{"formula": "beta-beryllium monoxide", "case": "under +1.5% shear between [100] and [001]", "xc": "DFT-PBEsol", "mean distance to the nearest neighbour [Å]": 1.615, "shortest distance from Be to its first shell of neighbours [Å]": 1.615, "longest distance from Be to its first shell of neighbours [Å]": 1.671}